Simulation summary

Task: estimate the ωB97M(2) with measured sublimation enthalpies result for the reaction Mo(CH2CHCHCH2)3(g) + 3 chd(g) → Mo(s) + 3 cyclo[CH2CH2CH2CH2CHCH](g) + 3 CH2CHCCH(g) (chd: 1,3-cyclohexadiene) (remark: the same calculation in ωB97M-V missed its lab check).
Answer: reaction enthalpy at 298 K 2.14 eV

Task: estimate the a collision-limit estimate on ωB97M(2)//PBE0-D3(BJ) result for the gas-phase reaction B(NHtBu)3 → B(NHtBu)2 + NHtBu (remark: not checked against measurements).
Answer: log10 of an upper bound on the high-pressure rate constant in s⁻¹ (200 °C) -31.3, log10 of an upper bound on the high-pressure rate constant in s⁻¹ (300 °C) -22.1 and log10 of an upper bound on the high-pressure rate constant in s⁻¹ (400 °C) -15.6